Calculated properties

amorphous Si3N4 with 4.3 NH2 and 4.3 NH per nm², etch step (*N)SiF3 + HF(g) → *NH + SiF4(g) (HF breaking the last Si-N back bond, with a neighbouring group of the surface as the proton's relay; once the site has reacted with 2 HF; the site also has a dative bond to *NH2), at the Si that starts bonded to F at 1.61, F at 1.61, F at 1.63, N at 1.73 and N at 2.15 Å, whose 1.73 Å bond breaks, 1.16 nm² cell / r²SCAN+rVV10 (remark: one patch of a glass that a learned potential made; one site of one small amorphous model; the surface is metastable, as it has a lower form) / theoretical pre-reaction bandgap of the thin slab with surface states: 3.96 eV
amorphous SiO2 with a surface concentration of 1.4 free –OH sites/nm², etch step (*O)3Si(OH) + HF(g) + NH3(g) → (*O)3SiF + H2O(g) + NH3(g) (HF replacing OH, with NH3 as the proton's relay), reaction site: Si, initial bonds to O: 1.62, 1.64, 1.64 and 1.66 Å, bond broken: 1.62 Å, cell area: 1.45 nm² / r²SCAN+rVV10 (remark: one patch of a glass that a learned potential made; one site of one small amorphous model; the surface is metastable, as it has a lower form) / theoretical pre-reaction bandgap of the thin slab with surface states: 5.78 eV
Si(100)-(2×1), with one H on each dimer atom, etch step (*Si)2(*SiH)SiF + HF(g) + H2O(g) → (*Si)2SiF2 + *SiH2 + H2O(g) (HF breaking the Si-Si dimer bond, with H2O as the proton's relay; doped with As; As in place of a subsurface Si, two bonds from the site), 1.18 nm² cell / HSE06-D3(BJ)//r²SCAN+rVV10 (remark: a state is metallic, and so sensitive to the k-mesh; its electronic state is in doubt; its k-points omit Γ, so the gap may be too wide) / theoretical pre-reaction bandgap of the thin slab with surface states: 0.00 eV